PET-OMat-S (machine-learned potential) predicts that NbRuIrCo (Pmmm) (at a pressure of 6 GPa) has a V/N of 13.8 Å³ per atom.
MS2 predicts that VMo3 (P4/mmm) has a V/N of 14.9 Å³ per atom.